Computed values

CaMgP$_{4}$Si$_{2}$ (space group I$\bar{4}$, No. 82) was studied in r2SCAN, where its energy offset between the first and second valence bands equals 0.56 eV.

Within HSE06, Ga$_{10}$GeO$_{20}$Sr$_{3}$ (space group C2/m, No. 12) is found to have a calculated band gap E$_{g}$ of 4.55 eV.

ordered Ta$_{0.2}$Nb$_{0.8}$Mo (space group P4/mmm, No. 123) was studied in r2SCAN, where its interband contribution to ε$_{2}$ at 0.5 eV equals 49, its interband contribution to ε$_{2}$ at 0.75 eV equals 33, its interband contribution to ε$_{2}$ at 1 eV equals 28, its interband contribution to ε$_{2}$ at 1.25 eV equals 28, its interband contribution to ε$_{2}$ at 1.5 eV equals 26 and its interband contribution to ε$_{2}$ at 2 eV equals 18.

Within r2SCAN+rVV10, SSeTeZr (space group P2$_{1}$/m, No. 11) is found to have an unscreened plasma frequency of 0.81 eV, a root-mean-square Fermi velocity of 3.24 ×10⁵ m/s, a product of electrical resistivity ρ and carrier mean free path λ of 295 ×10⁻¹⁶ Ω m², a minimum unscreened plasma frequency of 0.34 eV, a plasma frequency along the direction where it is highest of 1.18 eV and a resistivity–mean free path product along the best axis of 202 ×10⁻¹⁶ Ω m².

Na$_{2}$B$_{2}$O$_{4}$(OH)$_{4}$·6H$_{2}$O (space group P$\bar{1}$, No. 2) was studied in r2SCAN+rVV10 shifted to the HSE06 gap, where its n (λ = 589 nm, E at 25° to c) equals 1.46, its n(589 nm) at 3° from the b axis equals 1.47 and its refractive index at 589 nm for light polarized at 27° to a equals 1.54.

Tb3Ru2Ge3 (space group Cmcm) was studied in r2SCAN, where its mean Tb Bader volume equals 17.8 Å3, its mean Ru Bader volume equals 21.6 Å3 and its mean Ge Bader volume equals 21.5 Å3.

Within r2SCAN, Al$_{3}$Pt$_{2}$Sr (space group C2/m, No. 12) is found to have a minimum platinum–aluminum bond distance d$_{min}$ of 2.41 angstrom and a minimum strontium–platinum bond distance d$_{min}$ of 3.21 angstrom.

K2Cu3RhF12 (space group P-1) was studied in r2SCAN+U, where its ΔH$_{f}$ equals -2.16 eV per atom.

Within r2SCAN, IrNi$_{7}$ (space group Fm$\bar{3}$m, No. 225) is found to have a D(E$_{F}$) with spin-orbit interaction of 1.26 per eV per atom and a cohesive energy per atom with spin-orbit coupling (SOC) of 4.79 eV per atom.

Within r2SCAN+rVV10 shifted to the HSE06 gap, SrAgScTe3 (space group Cmcm) is found to have an a-axis refractive index at 589 nm of 3.64, a n$_{b}$(589 nm) of 3.48 and an index of refraction for c-polarized light (589 nm) of 4.13.

Within r2SCAN shifted to the HSE06 gap, BaFeCd2H8 (space group P-3m1) is found to have an E$_{onset}$ (direct absorption, α = 1/μm) of 3.35 eV, a calculated E$_{onset}$ − E$_{g}$ of 0.26 eV, an E$_{onset}$ (direct absorption, α = 10/μm) of 4.41 eV, an α at 589 nm (direct transitions only) of 0.00 per μm and a η$_{max}$ of an ideal 0.5 μm thick solar cell (direct transitions only) of 1.9 %.

Within r2SCAN, LaLi$_{2}$NpO$_{6}$ (space group R$\bar{3}$, No. 148) is found to have a hole effective mass m$_{h}$* in the (001) plane of 3.1 mₑ and a hole effective mass along c of 5.5 mₑ.

BeO$_{2}$Rb$_{2}$ (space group C2/m, No. 12) was studied in r2SCAN, where its electron DOS effective mass equals 0.46 mₑ, its conduction band effective density of states N$_{c}$ at room temperature equals 7.9e+18 cm^-3, its energy separation between the two lowest conduction bands equals 2.65 eV, its hole eff. mass equals 8.9 mₑ, its m$_{h}$* (DOS) equals 10 mₑ and its effective DOS N$_{v}$ (T = 300 K) equals 8.4e+20 cm^-3.

PdAu2Ga4 (space group C2/m) was studied in r2SCAN, where its elastic constant C$_{44}$ equals 24.0 GPa, its elastic constant C$_{55}$ equals 48.5 GPa, its elastic constant C$_{66}$ equals 43.7 GPa, its elastic constant C$_{15}$ equals -12.2 GPa, its elastic constant C$_{25}$ equals -9.4 GPa and its elastic constant C$_{35}$ equals 1.7 GPa.

Within r2SCAN, Cu$_{3}$F$_{12}$K$_{4}$Na (space group Im$\bar{3}$m, No. 229) is found to have a Na NQCC (absolute value) of 1.38 MHz, a highest pure quadrupole resonance frequency of sodium of 0.691 MHz, a V$_{zz}$ at the Cu nucleus of -14.4 ×10²¹ V/m², an asymmetry parameter η of the Cu EFG tensor of 0.70, a Cu NQCC (absolute value) of 76.5 MHz and a highest pure quadrupole resonance frequency of copper of 41.3 MHz.

Within r2SCAN, LaO$_{6}$OsRb$_{2}$ (space group Fm$\bar{3}$m, No. 225) is found to have a ΔH$_{f}$ of -2.06 eV per atom.